We ran PBEsol on rock-salt yttrium monosulfide (Fm$\bar{3}$m) (ε$_{biax}$ = +0.8% in the (001) plane) and found that its resistivity times mean free path, ρλ (in the basal plane) is 9.945 10⁻¹⁶ Ω m², its resistivity times mean free path, ρλ (along c) is 9.538 10⁻¹⁶ Ω m², its energy relative to the unstrained cell is 2.277 meV/atom and its mean in-plane stress, positive in tension is 2.136 GPa.
We ran PET-OMAD-S (machine-learned potential) on ordered Hf$_{0.25}$Zr$_{0.75}$N (P$\bar{6}$m2) (remark: without LO-TO splitting) and found that its top optical phonon is 634 cm-1.
When MgGeP2 (P3m1) is calculated with PBE, the mean Fermi velocity is 2.507 10⁵ m/s.
We ran r2SCAN on cubic lanthanum dihydride and found that its density of states within about 0.2 eV of the Fermi level is 0.305 states/eV per atom, its mean Fermi velocity is 5.327 10⁵ m/s, its shear modulus (Hill average) is 36.96 GPa, its Young's modulus (Hill average) is 93.00 GPa, its elastic constant C11 is 94.14 GPa and its elastic constant C12 is 49.09 GPa.